First-principles data

When Se incorporated on the Ag sublattice in AgGaTe<sub>2</sub> (silver gallium telluride) in #122 (on 1 of 8 sublattice sites) is calculated with r2SCAN (remark: doubtful: a label or description may not fit the structure that was computed), the mean distance from the doped site to its 4 nearest neighbours is 2.970 Å. When Bi incorporated on the Cu sublattice in CuBC<sub>4</sub>N<sub>4</sub> (copper(I) tetracyanoborate) in #215 (on 1 of 4 sublattice sites) is calculated with r2SCAN, the mean distance from the doped site to its 4 nearest neighbours is 2.447 Å and the change in volume per atom is 3.124 %. We ran r2SCAN on Se incorporated on the C sublattice (site 7 of 8) in 24R-silicon carbide in #160 (x_Se = 12.5%) and found that its mean distance from the doped site to its 4 nearest neighbours is 2.877 Å and its change in volume per atom is 15.56 %. We ran r2SCAN on Be incorporated on the Ge sublattice (site 2 of 2) in GeSe<sub>2</sub> (germanium diselenide) in #43 (on 1 of 12 sublattice sites) and found that its mean distance from the doped site to its 4 nearest neighbours is 2.254 Å and its change in volume per atom is 6.830 %. We ran r2SCAN on Sb incorporated on the Pt sublattice in PtBaK<sub>2</sub>O<sub>4</sub> in #119 (on 1 of 4 sublattice sites) and found that its mean distance from the doped site to its 4 nearest neighbours is 1.887 Å and its change in volume per atom is 6.894 %. We ran r2SCAN on F incorporated on the N sublattice (site 2 of 2) in Al<sub>8</sub>C<sub>3</sub>N<sub>4</sub> in #166 (on 1 of 12 sublattice sites) (remark: doubtful: the result may have an error that comes from the set-up or the analysis) and found that its mean distance from the doped site to its 4 nearest neighbours is 2.167 Å. We ran r2SCAN on Br incorporated on the S sublattice (4-fold site) in lacunar spinel AlV<sub>4</sub>S<sub>8</sub> in #216 (on 1 of 16 sublattice sites) and found that its mean distance from the doped site to its 4 nearest neighbours is 2.699 Å. When Re incorporated on the Cd sublattice in stannite CdCu<sub>2</sub>SiTe<sub>4</sub> (on 1 of 4 sublattice sites) is calculated with r2SCAN (remark: doubtful: the k-mesh, or the interpolation on it, may be too coarse), the mean distance from the doped site to its 4 nearest neighbours is 2.593 Å and the change in volume per atom is -1.300 %. When Te substituting for Ge (site 2 of 2) in GeS2 in Fdd2 (1 in 12) is calculated with HSE06, the mean distance from the doped site to its 4 nearest neighbours is 2.483 Å and the change in volume per atom is 8.201 %. When In incorporated on the Hg sublattice in HgRbSbSe<sub>3</sub> in #14 (on 1 of 4 sublattice sites) is calculated with r2SCAN, the mean distance from the doped site to its 4 nearest neighbours is 2.613 Å and the change in volume per atom is 0.438 %.